Simulation summary

crystal; symmetry; system; functional; remark; result
MgO (magnesium oxide); Fm-3m; F_O-F_O, charge +1, spin 1/2, about D2h symmetry, nucleus: O with 6 Mg at 2.09 to 2.10 Å, 4.66 Å from the atom with the most spin, mean of 8 alike; DFT-HSE06; this charge is never the stable one; "isotropic hyperfine interaction with the oxygen-17 nucleus -10.3 MHz; anisotropic ¹⁷O hyperfine coupling constant b (A∥ = a + 2b) -0.12 MHz; eQV_zz/h at the ¹⁷O nucleus 0.02 MHz; net spin within the atom's Voronoi cell 0.002 electrons; local s-channel spin population (PAW-sphere projection) 0.001 electrons"
N vacancy with added H near the interface of Si3N4 on the polar faces of Al0.25Ga0.75N; -; 1.4 Å into the Al0.25Ga0.75N from interface 1, the metal face, (0001), of Al0.25Ga0.75N against Si3N4; DFT-HSE06; one site in one model; "M_tot (spin) for charge state 0 0.00 Bohr magnetons; H–Ga bond length, the shortest bond of the H atom, in charge state 0 1.614 Å; Q(H) from IAO analysis, charge state 0 -0.18 e"
In-Ga-O in the amorphous phase (In:Ga at. ratio 1:5); -; "Ga atom (bonded to 5 O; 2.42 Å from the defect) at interstitial H (charge -1; as H on metal; nearest metals Ga at 1.6 Å, Ga at 2.3 Å, Ga at 2.4 Å, Ga at 2.9 Å and In at 3.2 Å)"; HSE06 on r2SCAN geometries; "such values missed their lab check; a learned potential made the glass; usually not the lowest form at this charge"; NQCC C_Q for Ga-71 20.9 MHz
a-InGaZnO4 with 6.9 surface OH sites per nm²; -; band of the O-H stretch of OH bonded to two Zn (one mode per cell) at the reacting site before the step O-H* + SiH3(NiPr2) → O-SiH3* + HNiPr2, 1.2 nm² cell; r2SCAN+rVV10; "such values missed their lab check in r2SCAN+rVV10; one small patch, and a learned potential made the glass"; "harmonic frequency ω 3762 cm⁻¹; Morse-corrected vibrational frequency 3573 cm⁻¹; harmonic band position after H → D exchange 2739 cm⁻¹"